Simulation summary

## InGaZnO4 in the amorphous phase, O atom (bonded to 1 Ga and 2 Zn; to 1 In, 1 Ga and 2 Zn without the defect; 3.49 Å from the defect) at interstitial H (charge -1; as H on metal; nearest metals Zn at 1.7 Å, Ga at 1.7 Å, Ga at 3.1 Å, In at 3.4 Å and In at 3.4 Å)
r2SCAN results
remark: such values missed their lab check; a learned potential made the glass; usually not the lowest form at this charge; includes a lasting rearrangement of the glass; the sign means little, as η is near 1
¹⁷O C_Q: -2.74 MHz
quadrupolar asymmetry: 0.98